{"formula": "Ag10Ge3S11", "sg": "P-1", "xc": "r2SCAN", "band centre from the valence band top (filled shells, S 3p) [eV]": -3.22}
{"formula": "KAgAl2Cl8", "sg": "R-3, #148", "xc": "r2SCAN+rVV10", "band centre from the valence band top (filled shells, Cl 3p) [eV]": -2.39}